Relaxed structures from a DFT study of interstitial Mo at the Frank partial of vacancy type in Si (Fd-3m)

They can include metastable forms and reference structures, such as a clean host or a free molecule. Learned potentials proposed many of the starting structures, and made any amorphous part.

The defect in the dipole's cell (MoSi616, charge +1, net moment 1 μB), relaxed in r2SCAN:
617
Lattice="21.269 -20.057 -2.2998 19.0102 20.057 1.6686 0 0 15.3992" pbc="T T T"
Si 34.038 -6.052 -0.575
Si 34.048 -3.656 -0.591
Si 29.54 -3.268 -0.601
Si 36.281 -2.79 -0.605
Si 31.862 -7.056 -0.547
Si 22.996 -13.388 -0.356
Si 23.024 -11.037 -0.364
Si 29.715 -10.599 -0.446
Si 25.251 -10.172 -0.395
Si 25.277 -7.818 -0.4
Si 20.738 -7.301 -0.359
Si 27.464 -6.837 -0.441
Si 20.726 -4.996 -0.358
Si 27.464 -4.476 -0.431
Si 22.928 -4.226 -0.367
Si 18.604 -1.136 -0.38
Si 18.44 -17.278 -0.318
Si 20.713 -16.524 -0.334
Si 20.741 -14.175 -0.332
Si 16.191 -13.318 -0.287
Si 16.201 -10.956 -0.285
Si 18.484 -10.341 -0.324
Si 18.498 -8.023 -0.335
Si 14.021 -6.88 -0.29
Si 14.037 -4.546 -0.33
Si 16.344 -4.169 -0.348
Si 22.761 -1.949 -0.302
Si 11.762 -9.71 -0.183
Si 11.73 -7.322 -0.157
Si 24.885 -1.154 -0.21
Si 24.622 1.098 -0.168
Mo 29.18 1.331 -0.192
Si 7.359 -6.049 -0.078
Si 7.393 -3.632 -0.038
Si 9.662 -2.885 -0.044
Si 0.57 0.393 0.032
Si 2.819 -0.381 0.051
Si 7.313 0.439 0.134
Si 9.548 -0.348 0.242
Si 32.911 -2.875 1.335
Si 13.184 -1.368 1.269
Si 32.999 -0.434 1.252
Si 39.704 -0.38 1.319
Si 30.783 0.343 1.334
Si 37.457 0.395 1.305
Si 30.72 -6.328 1.381
Si 30.73 -3.895 1.354
Si 15.462 -1.138 1.424
Si 32.888 3.663 1.391
Si 32.927 6.081 1.431
Si 26.371 -13.258 1.54
Si 26.397 -10.882 1.526
Si 28.579 -9.884 1.486
Si 28.612 -7.496 1.479
Si 24.136 -7.127 1.535
Si 24.144 -4.793 1.546
Si 26.337 -3.821 1.519
Si 15.431 1.127 1.522
Si 30.602 2.973 1.5
Si 28.547 7.374 1.522
Si 28.52 9.76 1.531
Si 21.863 -17.287 1.588
Si 24.121 -16.489 1.576
Si 17.323 -14.122 1.629
Si 24.142 -14.127 1.566
Si 19.6 -13.42 1.599
Si 19.627 -11.08 1.596
Si 21.882 -10.311 1.567
Si 15.116 -10.088 1.648
Si 21.906 -7.976 1.561
Si 15.112 -7.745 1.63
Si 17.401 -7.239 1.592
Si 17.421 -4.942 1.578
Si 19.64 -4.226 1.569
Si 12.967 -3.655 1.593
Si 19.615 -1.921 1.555
Si 26.252 -1.494 1.64
Si 21.759 -1.149 1.611
Si 17.538 1.95 1.591
Si 23.95 4.199 1.637
Si 26.259 4.563 1.633
Si 26.263 6.904 1.603
Si 21.785 8.043 1.647
Si 21.8 10.361 1.648
Si 24.08 10.984 1.615
Si 24.095 13.345 1.628
Si 12.843 -10.634 1.724
Si 21.682 1.151 1.666
Si 17.358 4.228 1.67
Si 12.773 4.42 1.735
Si 19.557 5.008 1.657
Si 19.547 7.314 1.669
Si 14.991 7.807 1.711
Si 15.023 10.166 1.718
Si 17.251 11.043 1.687
Si 17.281 13.395 1.689
Si 19.535 14.188 1.667
Si 19.564 16.538 1.678
Si 21.837 17.293 1.667
Si 8.414 -6.989 1.832
Si 10.659 -6.365 1.793
Si 10.663 -3.947 1.839
Si 28.003 0.182 1.817
Si 23.82 1.933 1.79
Si 12.802 6.798 1.753
Si 10.566 10.595 1.772
Si 3.977 -3.55 1.916
Si 6.247 -2.8 1.905
Si 10.692 3.144 1.932
Si 6.231 3.66 1.938
Si 6.241 6.054 1.912
Si 8.419 7.053 1.878
Si 6.195 -0.388 2.034
Si 3.958 0.408 1.987
Si 3.995 2.801 1.95
Si 10.565 0.678 2.223
Si 29.775 -0.771 3.143
Si 12.606 -0.121 3.136
Si 36.283 -2.791 3.244
Si 36.333 -0.396 3.226
Si 34.103 0.405 3.201
Si 31.863 -7.059 3.306
Si 34.039 -6.054 3.274
Si 34.049 -3.659 3.26
Si 29.612 -3.202 3.305
Si 34.033 2.82 3.3
Si 36.303 3.57 3.282
Si 29.715 -10.6 3.405
Si 27.477 -6.803 3.416
Si 27.507 -4.428 3.43
Si 16.457 -1.901 3.37
Si 14.22 1.583 3.44
Si 29.614 4.046 3.411
Si 29.628 6.442 3.43
Si 31.878 7.037 3.369
Si 18.442 -17.277 3.531
Si 20.714 -16.523 3.516
Si 20.744 -14.173 3.519
Si 22.999 -13.384 3.494
Si 23.029 -11.033 3.487
Si 18.486 -10.337 3.526
Si 25.257 -10.163 3.456
Si 18.504 -8.017 3.513
Si 25.29 -7.804 3.454
Si 20.745 -7.292 3.489
Si 20.74 -4.984 3.489
Si 14.037 -4.545 3.52
Si 16.343 -4.169 3.502
Si 22.944 -4.207 3.474
Si 22.831 -1.922 3.508
Si 18.6 -1.137 3.468
Si 24.964 -1.112 3.545
Si 18.536 1.162 3.52
Si 25.174 7.775 3.535
Si 25.173 10.121 3.529
Si 27.444 10.682 3.474
Si 16.191 -13.318 3.562
Si 16.204 -10.955 3.564
Si 14.022 -6.878 3.56
Si 20.675 1.938 3.579
Si 27.324 3.681 3.561
Si 13.973 3.868 3.634
Si 20.654 4.244 3.574
Si 16.161 4.821 3.606
Si 22.873 4.966 3.568
Si 16.158 7.148 3.627
Si 22.886 7.264 3.568
Si 18.384 7.997 3.599
Si 18.402 10.329 3.606
Si 13.882 10.884 3.649
Si 20.655 11.101 3.579
Si 13.91 13.26 3.645
Si 20.682 13.44 3.586
Si 16.136 14.136 3.619
Si 22.959 14.144 3.561
Si 16.157 16.499 3.618
Si 18.414 17.3 3.606
Si 11.763 -9.708 3.666
Si 11.732 -7.321 3.693
Si 24.932 1.15 3.658
Si 27.232 1.367 3.717
Si 11.666 7.491 3.691
Si 11.704 9.88 3.69
Si 7.358 -6.049 3.773
Si 7.392 -3.632 3.813
Si 9.662 -2.884 3.806
Si 9.56 6.322 3.802
Si 2.82 -0.38 3.901
Si 0.573 0.393 3.883
Si 7.366 2.875 3.867
Si 9.548 3.891 3.851
Si 7.31 0.44 3.985
Si 9.546 -0.348 4.092
Si 30.769 0.362 5.03
Si 13.182 -1.368 5.119
Si 32.992 -0.435 5.099
Si 30.73 -6.346 5.245
Si 30.758 -3.928 5.218
Si 32.922 -2.875 5.188
Si 39.709 -0.38 5.172
Si 37.466 0.396 5.16
Si 32.892 3.661 5.241
Si 28.578 -9.884 5.336
Si 28.615 -7.496 5.33
Si 15.46 -1.138 5.273
Si 30.623 2.918 5.264
Si 32.927 6.081 5.276
Si 21.861 -17.287 5.439
Si 24.119 -16.489 5.427
Si 24.142 -14.126 5.416
Si 19.599 -13.421 5.448
Si 26.37 -13.257 5.39
Si 19.626 -11.082 5.445
Si 26.398 -10.882 5.376
Si 21.88 -10.314 5.416
Si 21.9 -7.982 5.411
Si 17.402 -7.239 5.441
Si 24.127 -7.136 5.385
Si 17.424 -4.941 5.426
Si 24.128 -4.808 5.394
Si 19.644 -4.224 5.415
Si 26.317 -3.858 5.374
Si 12.967 -3.654 5.443
Si 19.642 -1.918 5.386
Si 21.793 -1.15 5.427
Si 15.425 1.127 5.37
Si 17.53 1.951 5.437
Si 28.552 7.38 5.366
Si 28.522 9.76 5.386
Si 17.322 -14.123 5.478
Si 15.113 -10.091 5.496
Si 15.112 -7.747 5.478
Si 26.102 -1.564 5.516
Si 21.736 1.15 5.482
Si 17.358 4.229 5.518
Si 23.951 4.185 5.489
Si 26.249 4.577 5.474
Si 19.558 5.009 5.503
Si 26.267 6.911 5.451
Si 19.546 7.315 5.518
Si 21.783 8.044 5.495
Si 21.8 10.362 5.497
Si 17.25 11.043 5.537
Si 24.08 10.984 5.462
Si 24.094 13.346 5.476
Si 17.281 13.395 5.539
Si 19.536 14.187 5.517
Si 19.564 16.538 5.528
Si 21.837 17.293 5.517
Si 12.84 -10.64 5.572
Si 10.659 -6.365 5.642
Si 23.889 1.909 5.557
Si 12.774 4.421 5.585
Si 12.801 6.798 5.603
Si 14.991 7.807 5.561
Si 15.023 10.166 5.568
Si 10.566 10.594 5.623
Si 8.414 -6.99 5.683
Si 10.663 -3.947 5.688
Si 8.42 7.053 5.729
Si 3.976 -3.549 5.766
Si 6.247 -2.8 5.755
Si 27.725 0.142 5.765
Si 3.956 0.408 5.84
Si 3.994 2.801 5.801
Si 10.693 3.145 5.782
Si 6.23 3.66 5.789
Si 6.241 6.054 5.763
Si 6.194 -0.387 5.886
Si 10.565 0.678 6.073
Si 29.7 -0.671 6.851
Si 12.606 -0.122 6.986
Si 34.098 0.405 7.041
Si 34.041 -6.052 7.127
Si 34.055 -3.657 7.113
Si 29.591 -3.145 7.109
Si 36.286 -2.791 7.097
Si 36.328 -0.396 7.075
Si 34.034 2.82 7.148
Si 36.303 3.57 7.131
Si 31.869 -7.066 7.166
Si 16.47 -1.9 7.211
Si 29.625 3.987 7.223
Si 31.872 7.028 7.215
Si 22.998 -13.384 7.344
Si 23.028 -11.032 7.337
Si 29.715 -10.599 7.256
Si 25.257 -10.161 7.306
Si 25.29 -7.801 7.303
Si 20.737 -7.299 7.339
Si 27.48 -6.799 7.265
Si 20.73 -4.992 7.338
Si 27.512 -4.422 7.274
Si 16.345 -4.168 7.349
Si 22.93 -4.216 7.325
Si 18.617 -1.138 7.302
Si 14.217 1.583 7.29
Si 29.628 6.406 7.258
Si 27.445 10.681 7.325
Si 18.435 -17.278 7.383
Si 20.71 -16.524 7.368
Si 20.741 -14.174 7.369
Si 16.187 -13.322 7.41
Si 16.2 -10.959 7.413
Si 18.482 -10.341 7.375
Si 18.498 -8.023 7.363
Si 14.021 -6.879 7.408
Si 14.039 -4.545 7.368
Si 22.764 -1.936 7.373
Si 24.871 -1.114 7.429
Si 18.551 1.162 7.351
Si 20.694 1.936 7.39
Si 27.319 3.687 7.394
Si 20.651 4.242 7.42
Si 22.865 4.964 7.41
Si 22.887 7.262 7.412
Si 25.173 7.784 7.376
Si 18.383 7.997 7.448
Si 25.172 10.126 7.378
Si 20.656 11.101 7.428
Si 20.682 13.44 7.436
Si 22.958 14.145 7.41
Si 11.762 -9.711 7.513
Si 11.731 -7.323 7.541
Si 24.839 1.151 7.521
Si 13.975 3.868 7.484
Si 16.164 4.821 7.455
Si 16.158 7.148 7.477
Si 11.666 7.491 7.542
Si 11.704 9.881 7.542
Si 18.403 10.329 7.456
Si 13.882 10.884 7.5
Si 13.91 13.26 7.496
Si 16.136 14.135 7.469
Si 16.158 16.499 7.468
Si 18.415 17.3 7.457
Si 7.358 -6.047 7.622
Si 27.117 1.391 7.625
Si 7.392 -3.631 7.662
Si 9.662 -2.884 7.655
Si 0.568 0.393 7.74
Si 7.366 2.875 7.717
Si 9.549 3.891 7.702
Si 9.56 6.322 7.653
Si 2.817 -0.381 7.755
Si 7.312 0.44 7.835
Si 9.548 -0.348 7.942
Si 30.727 0.369 8.817
Si 32.959 -0.428 8.929
Si 30.731 -3.882 9.042
Si 32.911 -2.866 9.029
Si 13.192 -1.369 8.967
Si 39.696 -0.38 9.028
Si 37.444 0.394 9.018
Si 30.719 -6.319 9.083
Si 15.473 -1.138 9.118
Si 30.619 2.907 9.108
Si 32.887 3.656 9.089
Si 32.923 6.075 9.122
Si 26.37 -13.256 9.24
Si 26.398 -10.88 9.226
Si 28.578 -9.881 9.186
Si 28.615 -7.49 9.18
Si 24.123 -7.14 9.233
Si 24.12 -4.813 9.242
Si 26.309 -3.865 9.215
Si 19.611 -1.923 9.246
Si 15.434 1.127 9.212
Si 28.555 7.355 9.204
Si 28.525 9.745 9.23
Si 21.861 -17.287 9.288
Si 24.12 -16.489 9.276
Si 17.316 -14.127 9.327
Si 24.142 -14.126 9.266
Si 19.595 -13.425 9.298
Si 19.622 -11.086 9.295
Si 21.877 -10.317 9.266
Si 15.11 -10.096 9.345
Si 21.896 -7.985 9.26
Si 15.107 -7.751 9.328
Si 17.397 -7.244 9.29
Si 17.417 -4.946 9.275
Si 19.635 -4.228 9.265
Si 12.969 -3.654 9.292
Si 21.753 -1.15 9.293
Si 21.673 1.149 9.331
Si 17.541 1.948 9.273
Si 23.938 4.194 9.335
Si 26.238 4.592 9.3
Si 26.261 6.921 9.293
Si 21.784 8.04 9.342
Si 21.8 10.36 9.346
Si 24.078 10.988 9.309
Si 24.094 13.348 9.325
Si 12.836 -10.646 9.42
Si 26.068 -1.576 9.361
Si 23.806 1.924 9.405
Si 17.36 4.226 9.368
Si 12.775 4.419 9.435
Si 19.56 5.006 9.352
Si 19.547 7.313 9.366
Si 14.992 7.806 9.412
Si 15.024 10.166 9.418
Si 17.251 11.043 9.387
Si 17.281 13.395 9.39
Si 19.536 14.188 9.368
Si 19.563 16.538 9.379
Si 21.836 17.293 9.368
Si 8.415 -6.991 9.529
Si 10.66 -6.365 9.491
Si 10.664 -3.946 9.537
Si 12.803 6.796 9.453
Si 10.569 10.59 9.479
Si 3.977 -3.55 9.617
Si 6.247 -2.8 9.604
Si 27.684 0.132 9.586
Si 10.694 3.143 9.632
Si 6.231 3.66 9.639
Si 6.241 6.054 9.612
Si 8.419 7.054 9.579
Si 6.196 -0.388 9.735
Si 3.958 0.408 9.689
Si 3.995 2.801 9.651
Si 10.571 0.677 9.923
Si 29.672 -0.643 10.67
Si 12.615 -0.12 10.834
Si 36.276 -2.791 10.947
Si 36.288 -0.397 10.931
Si 34.036 0.398 10.9
Si 31.865 -7.063 10.997
Si 34.037 -6.05 10.973
Si 34.042 -3.653 10.958
Si 29.579 -3.128 10.956
Si 34.019 2.814 11
Si 36.294 3.566 10.984
Si 29.716 -10.603 11.102
Si 27.478 -6.794 11.114
Si 27.505 -4.413 11.121
Si 16.462 -1.902 11.068
Si 14.231 1.583 11.138
Si 29.613 3.966 11.081
Si 29.627 6.392 11.109
Si 31.869 7.021 11.062
Si 18.436 -17.278 11.231
Si 20.711 -16.524 11.216
Si 20.741 -14.174 11.218
Si 22.998 -13.384 11.193
Si 23.028 -11.032 11.186
Si 18.479 -10.345 11.225
Si 25.256 -10.16 11.155
Si 18.494 -8.026 11.213
Si 25.288 -7.8 11.151
Si 20.734 -7.302 11.189
Si 20.723 -4.996 11.188
Si 14.037 -4.547 11.219
Si 16.343 -4.171 11.2
Si 22.924 -4.221 11.174
Si 22.745 -1.942 11.228
Si 18.606 -1.138 11.167
Si 18.526 1.161 11.207
Si 20.662 1.939 11.248
Si 27.303 3.709 11.216
Si 25.169 7.791 11.219
Si 25.17 10.132 11.225
Si 27.445 10.678 11.167
Si 16.183 -13.326 11.261
Si 16.196 -10.963 11.263
Si 14.021 -6.881 11.258
Si 24.85 -1.114 11.275
Si 24.772 1.149 11.344
Si 13.976 3.866 11.334
Si 20.651 4.244 11.274
Si 16.164 4.818 11.304
Si 22.87 4.965 11.266
Si 16.16 7.146 11.327
Si 22.884 7.264 11.265
Si 18.385 7.995 11.298
Si 18.403 10.328 11.306
Si 20.656 11.1 11.278
Si 13.912 13.261 11.347
Si 20.683 13.439 11.286
Si 16.137 14.136 11.321
Si 22.959 14.144 11.261
Si 16.157 16.499 11.321
Si 18.414 17.3 11.309
Si 11.762 -9.712 11.361
Si 11.73 -7.323 11.391
Si 27.032 1.427 11.374
Si 11.669 7.486 11.392
Si 11.708 9.873 11.392
Si 13.884 10.883 11.351
Si 7.359 -6.049 11.47
Si 7.393 -3.632 11.511
Si 9.663 -2.884 11.505
Si 9.562 6.319 11.501
Si 2.819 -0.381 11.603
Si 0.572 0.393 11.585
Si 7.367 2.875 11.566
Si 9.549 3.889 11.55
Si 7.314 0.439 11.684
Si 9.55 -0.348 11.791
Si 30.652 0.34 12.707
Si 13.186 -1.368 12.818
Si 32.916 -0.435 12.821
Si 30.723 -6.34 12.921
Si 30.732 -3.913 12.871
Si 32.903 -2.877 12.887
Si 39.698 -0.38 12.869
Si 37.448 0.394 12.854
Si 32.887 3.649 12.949
Si 28.579 -9.888 13.031
Si 28.614 -7.501 13.022
Si 15.465 -1.138 12.973
Si 30.607 2.923 12.997
Si 32.916 6.072 12.973
Si 28.55 7.367 13.042
Si 21.862 -17.287 13.137
Si 24.12 -16.49 13.125
Si 24.142 -14.127 13.115
Si 19.597 -13.423 13.147
Si 26.37 -13.259 13.088
Si 19.624 -11.084 13.144
Si 26.397 -10.883 13.074
Si 21.878 -10.315 13.115
Si 21.897 -7.982 13.109
Si 17.397 -7.244 13.142
Si 24.124 -7.135 13.082
Si 17.417 -4.946 13.127
Si 24.119 -4.804 13.092
Si 19.637 -4.229 13.118
Si 26.307 -3.844 13.061
Si 12.968 -3.654 13.142
Si 19.619 -1.923 13.105
Si 15.433 1.127 13.071
Si 17.54 1.949 13.139
Si 26.253 4.611 13.134
Si 26.257 6.939 13.139
Si 28.522 9.756 13.077
Si 17.319 -14.124 13.178
Si 15.11 -10.098 13.196
Si 15.105 -7.751 13.179
Si 26.028 -1.551 13.231
Si 21.765 -1.151 13.161
Si 21.653 1.15 13.183
Si 23.784 1.928 13.248
Si 17.358 4.227 13.219
Si 23.95 4.197 13.197
Si 19.557 5.007 13.204
Si 19.547 7.314 13.218
Si 21.784 8.043 13.195
Si 21.8 10.361 13.197
Si 17.252 11.042 13.237
Si 24.08 10.984 13.163
Si 24.095 13.346 13.177
Si 17.282 13.394 13.24
Si 19.536 14.187 13.217
Si 19.565 16.537 13.229
Si 21.837 17.293 13.218
Si 12.832 -10.642 13.272
Si 10.66 -6.366 13.341
Si 27.607 0.215 13.29
Si 12.776 4.417 13.285
Si 12.804 6.794 13.304
Si 14.992 7.805 13.261
Si 15.025 10.165 13.268
Si 10.568 10.59 13.319
Si 8.414 -6.99 13.38
Si 10.664 -3.947 13.388
Si 8.42 7.051 13.427
Si 3.978 -3.55 13.466
Si 6.248 -2.801 13.454
Si 3.959 0.408 13.537
Si 3.995 2.8 13.5
Si 10.694 3.143 13.482
Si 6.231 3.659 13.487
Si 6.241 6.053 13.461
Si 6.197 -0.388 13.584
Si 10.567 0.678 13.773
Si 29.46 -0.896 14.319
Si 12.609 -0.121 14.686
Si 34.076 0.405 14.738
Si 36.315 -0.396 14.77
Si 36.3 3.568 14.834
Si 16.46 -1.9 14.919
Si 34.028 2.816 14.854
Si 29.67 4.027 14.947
Si 31.875 7.021 14.918
Si 14.224 1.582 14.991
Si 29.614 6.451 14.965
Si 27.444 10.68 15.019
Si 18.543 1.163 15.069
Si 26.816 1.49 15.12
Si 20.684 1.939 15.123
Si 27.317 3.747 15.061
Si 20.649 4.245 15.125
Si 22.865 4.969 15.117
Si 22.886 7.267 15.116
Si 25.175 7.779 15.084
Si 18.385 7.996 15.149
Si 25.171 10.124 15.081
Si 20.656 11.1 15.129
Si 20.683 13.439 15.136
Si 22.959 14.144 15.111
Si 13.975 3.866 15.185
Si 16.163 4.82 15.156
Si 16.159 7.146 15.177
Si 11.667 7.49 15.24
Si 11.704 9.88 15.239
Si 18.403 10.328 15.156
Si 13.882 10.885 15.199
Si 13.909 13.262 15.194
Si 16.135 14.136 15.168
Si 16.155 16.499 15.167
Si 18.413 17.3 15.156
Si 7.366 2.875 15.416
Si 9.549 3.891 15.401
Si 9.561 6.321 15.351
